With ωB97X-D3(BJ), we obtain for the gas-phase insertion MoHCp(CO)3 + SiH2 → Mo(SiH3)Cp(CO)3 a Hirshfeld (stockholder) charge of molybdenum in the product of 0.29 e and a Hirshfeld (stockholder) charge of silicon in the product of 0.13 e.